When a surface Ni atom (bonded to H and 9 Ni; level with the adsorbate-free surface's top heavy atom; one of 2 alike) beside reacted EtSH (split into C2H5S (on Ni) and H (on Ni)) on bare Ni(111) (coverage 1.20 per nm²) is calculated with PBEsol ΔSCF on r²SCAN+rVV10 geometries (remark: its lab check passed, but had no case like this; other products may be lower; about the mean of a spin-split line), the Ni 2p3/2 BE shift from the substrate signal is -0.20 eV.